First-principles data

Crystal; Space group; Theory; Remark; Direction-averaged hole mass from HSE06 [mₑ]
orthorhombic MnAlSi; Fdd2; HSE06 with spin-orbit coupling where it matters, averaged at 300 K, over all directions; without spin-orbit coupling; 0.45